{"formula": "Nb solute at the Σ19 (116)/[1-10] symmetrical tilt grain boundary of bcc Mo", "case": "substitutional at the most open Mo site, one solute per 0.61 nm²", "xc": "r2SCAN meta-GGA", "remark": "this method missed its lab check", "segregation energy from a substitutional site in bulk Mo (negative if bound) [eV]": -0.40}